{"compound": "Y2FeCoAl4", "space_group": "Amm2", "method": "r2SCAN meta-GGA", "density of states at the Fermi level [per eV per atom]": 0.69}
{"compound": "Cu3Mn3Te2O16", "space_group": "Cm", "method": "r²SCAN+U", "density of states at the Fermi level [per eV per atom]": 0.13}
{"compound": "Ni13Pt2", "space_group": "P-1", "method": "r2SCAN meta-GGA", "density of states at the Fermi level [per eV per atom]": 0.94}
{"compound": "Sr2MgIr4Ge3", "space_group": "P-4m2", "method": "r2SCAN meta-GGA", "density of states at the Fermi level [per eV per atom]": 0.35}
{"compound": "Ti3V3Sn2", "space_group": "Pmm2", "method": "r2SCAN meta-GGA", "density of states at the Fermi level [per eV per atom]": 0.84}
{"compound": "YNi3P2", "space_group": "C2/m", "method": "r2SCAN meta-GGA", "density of states at the Fermi level [per eV per atom]": 0.50}
{"compound": "CaPtAu", "space_group": "Imma", "method": "r2SCAN meta-GGA", "density of states at the Fermi level [per eV per atom]": 0.29}
{"compound": "LaScIr", "space_group": "P4/nmm", "method": "r2SCAN meta-GGA", "density of states at the Fermi level [per eV per atom]": 1.08}